Computed values

compound & symmetry & case & functional & result \\
\hline
MgPb$_2$SSe$_2$ & P3m1 & - & hybrid DFT (HSE06) & energy of formation -0.83 eV per atom \\
In$_5$AlP$_4$Sb$_2$ & P3m1 & S replacing Sb (site 1 of 2), substitution level 1/6 & DFT (r2SCAN) & net spin moment of the cell 1 μB; largest spin moment on one atom 0.195 μB \\